Ni5Pt2Fe3 (space group P3m1) / DFT-PBEsol / V/N 11.9 Å3/atom